PBEsol ΔSCF on r2SCAN+rVV10 geometries run on bare Ge(100), with buckled dimers (p(2×2)), C atom (bonded to O and 2 C, and to Ge of the surface) of intact adsorbed acetone, coverage 0.78 per nm² (remark: not checked against measurements) finished: core-level C 1s binding-energy shift (relative to C bonded to O and 2 C in gaseous acetone) = -3.69 eV
HSE06 on r2SCAN geometries run on a-InGaO (In:Ga = 1:5), Ga atom (bonded to 4 O; 2.39 Å from the defect) at interstitial H (charge +1; as a hydroxyl; nearest metals Ga at 2.4 Å, Ga at 2.6 Å, Ga at 2.9 Å, Ga at 2.9 Å and In at 3.1 Å) (remark: such values missed their lab check; a learned potential made the glass; includes a lasting rearrangement of the glass) finished: NQCC C_Q for Ga-71 = -16.4 MHz